First-principles data

rutile SnO2 [P4_2/mnm], diffusion of interstitial manganese, path: the lowest for long-range travel along one line, charge +2 by HSE (remark: the supercell may bias an open shell's anisotropy; not checked against measurements) => rate of change of the diffusion barrier with equibiaxial tensile strain in the (001) plane -4 meV/%, strain sensitivity of the diffusion (migration) barrier, ∂E_m/∂ε, uniaxial stress along [100], tension positive -1 meV/%
wurtzite BeO [P63mc], Mo migration by the interstitial mechanism, path: the lowest for long-range travel within one plane, charge +2 by HSE (remark: the supercell may bias an open shell's anisotropy; not checked against measurements) => rate of change of the diffusion barrier with equibiaxial tensile strain in the (001) plane -61 meV/%, lowest (signed) strain coefficient of the migration energy among orientations, under uniaxial tension along [100] -70 meV/%, max. dE_m/dε over orientations (uniaxial stress ∥ [100], tensile ε > 0) 41 meV/%
hafnon (HfSiO4), diffusion of interstitial iron, path: the lowest for long-range travel along one line, charge +3 by HSE (remark: the supercell may bias an open shell's anisotropy; not checked against measurements) => rate of change of the diffusion barrier with equibiaxial tensile strain in the (001) plane -56 meV/%, strain sensitivity of the diffusion (migration) barrier, ∂E_m/∂ε, uniaxial stress along [100], tension positive -27 meV/%